gas-phase protolysis MnCp2 + HCOOH → Mn(HCOO)Cp + CpH by transition-state theory with Eckart tunneling on ωB97M-V//ωB97X-D3(BJ) (remark: this method missed its lab check on rates; a ground state's spin is unsure) => log10 of the reaction probability per collision (100 °C, high-pressure limit) -5.2, log10 of the reaction probability per collision (200 °C, high-pressure limit) -5.2, log10 of the reaction probability per collision (300 °C, high-pressure limit) -5.2, log10 of the reaction probability per collision (400 °C, high-pressure limit) -5.1
the gas-phase ligand exchange MoH2(EtCp)2 + Al(CH3)3 → MoH(EtCp)2(CH3) + AlH(CH3)2 by transition-state theory with Eckart tunneling on ωB97M-V//ωB97X-D3(BJ) (remark: not checked against measurements) => log10 of the reaction probability per collision (100 °C, high-pressure limit) -26.9, log10 of the reaction probability per collision (200 °C, high-pressure limit) -22.6, log10 of the reaction probability per collision (300 °C, high-pressure limit) -19.8, log10 of the reaction probability per collision (400 °C, high-pressure limit) -17.8
addition reaction RuO4 + GeH4 → RuO2(GeH3O)(OH) in the gas phase by transition-state theory with Eckart tunneling on ωB97M-V//ωB97X-D3(BJ) (remark: not checked against measurements; may be far slower at low pressure) => log10 of the reaction probability per collision (100 °C, high-pressure limit) -7.2, log10 of the reaction probability per collision (200 °C, high-pressure limit) -6.3, log10 of the reaction probability per collision (300 °C, high-pressure limit) -5.7, log10 of the reaction probability per collision (400 °C, high-pressure limit) -5.2
gas-phase abstraction W((CH3)3CN)2(N(CH3)2)2 + H → W(CH3C(CH2)(CH3)N)((CH3)3CN)(N(CH3)2)2 + H2 by transition-state theory with Eckart tunneling on ωB97M-V//ωB97X-D3(BJ) (remark: not checked against measurements) => log10 of the reaction probability per collision (100 °C, high-pressure limit) -7.1, log10 of the reaction probability per collision (200 °C, high-pressure limit) -6.0, log10 of the reaction probability per collision (300 °C, high-pressure limit) -5.2, log10 of the reaction probability per collision (400 °C, high-pressure limit) -4.7